r2SCAN run on ZnAl2SnN4 (space group Pc) finished: enthalpy of formation = -0.86 eV per atom
r2SCAN run on Mo2 Ta1 (space group P-3m1) finished: enthalpy of formation = -0.12 eV per atom
r2SCAN+rVV10 run on Al2 Mg1 Sc1 (space group I4/mmm) finished: enthalpy of formation = -0.24 eV per atom
r2SCAN run on Co1 Pa1 Re1 (space group Imma) finished: enthalpy of formation = -0.14 eV per atom
r2SCAN run on diniobium nitride (space group Pnnm) finished: enthalpy of formation = -1.02 eV per atom; vs measured: Nb2N (phase not stated): formation enthalpy -61 kcal/mol (298 K)
r2SCAN+U run on Ca1 Cu2 O3 (space group Pmma) finished: enthalpy of formation = -1.61 eV per atom
r2SCAN run on Hg1 Pt1 (space group P4/mmm) finished: enthalpy of formation = -0.01 eV per atom
r2SCAN run on Ta3N2 (space group R-3c) finished: enthalpy of formation = -1.06 eV per atom
revTPSS run on Ge7AsTe6 (space group R-3) finished: enthalpy of formation = -0.05 eV per atom
r2SCAN run on Al2 N4 Si1 Zn1 (space group I-42m) finished: enthalpy of formation = -1.29 eV per atom
HSE06 run on Au2 Mg1 O4 (space group I4_1/a) finished: enthalpy of formation = -0.75 eV per atom
r2SCAN+rVV10 run on Ge1 Sb1 Se1 (space group C2/m) finished: enthalpy of formation = -0.10 eV per atom
HSE06 run on Ag3 In4 Na1 S8 (space group R-3m) finished: enthalpy of formation = -0.60 eV per atom
r2SCAN+rVV10 run on ErBO3 (space group P-1) finished: enthalpy of formation = -3.44 eV per atom
r2SCAN run on Al2 As4 Mg1 Si1 (space group P-42m) finished: enthalpy of formation = -0.47 eV per atom
r2SCAN run on CsInO2 (space group Pnma) finished: enthalpy of formation = -1.62 eV per atom